compound & symmetry & theory & E_surf [J m⁻²] \\
\hline
Cs2Sn2O3(1 0 0) & Pnma & r²SCAN+rVV10 & 0.18 \\